Q: What does HSE06 give for a defect pair of substitutional carbon on the oxygen site and substitutional carbon on the oxygen site in monoclinic hafnium(IV) oxide (charge -1, spin 1/2, on the O site with 4 Hf at a mean 2.20 Å and the O site with 3 Hf at a mean 2.08 Å, about C1 symmetry, nucleus: O with 3 Hf at 2.02 to 2.14 Å, 2.97 Å from the atom with the most spin)?
A: The smallest-magnitude principal value of the ¹⁷O hyperfine tensor is -1.73 MHz, the intermediate-magnitude principal value of the ¹⁷O hyperfine tensor is -1.82 MHz, the ¹⁷O A-tensor eigenvalue of largest magnitude is -11.7 MHz and the A_iso^core(¹⁷O) is 2.45 MHz.

Q: What does HSE06 give for N on O's site next to interstitial H in HfSiO4 (I41/amd) (charge -1, spin 1/2, about C1 symmetry, nucleus: O with 1 Si at 1.60 Å and 2 Hf at 2.18 to 2.22 Å, 2.18 Å from the atom with the most spin) (remark: this charge is never the stable one)?
A: The smallest-magnitude principal value of the ¹⁷O hyperfine tensor is 4.13 MHz, the intermediate-magnitude principal value of the ¹⁷O hyperfine tensor is 9.15 MHz, the ¹⁷O A-tensor eigenvalue of largest magnitude is 9.59 MHz and the A_iso^core(¹⁷O) is 0.27 MHz.

Q: What does HSE06 give for substitutional yttrium on the silicon site in alpha-quartz silicon(IV) oxide (P3221, No. 154) (charge +1, spin 1, about C1 symmetry, nucleus: O with 2 Si at 1.61 Å, 2.6 Å from the atom with the most spin) (remark: a lower, rearranged state exists)?
A: The smallest-magnitude principal value of the ¹⁷O hyperfine tensor is -4.93 MHz, the intermediate-magnitude principal value of the ¹⁷O hyperfine tensor is -5.08 MHz, the ¹⁷O A-tensor eigenvalue of largest magnitude is -10.9 MHz and the A_iso^core(¹⁷O) is 1.36 MHz.

Q: What does HSE06 give for a defect pair of substitutional nitrogen on the oxygen site and substitutional copper on the zinc site in zinc monoxide (charge +2, spin 1, about Cs symmetry, nucleus: O with 4 Zn at 1.92 to 2.02 Å, 3.93 Å from the atom with the most spin) (remark: rough, as it's sensitive to the k-mesh)?
A: The smallest-magnitude principal value of the ¹⁷O hyperfine tensor is -0.96 MHz, the intermediate-magnitude principal value of the ¹⁷O hyperfine tensor is -1.04 MHz, the ¹⁷O A-tensor eigenvalue of largest magnitude is -1.97 MHz and the A_iso^core(¹⁷O) is 0.01 MHz.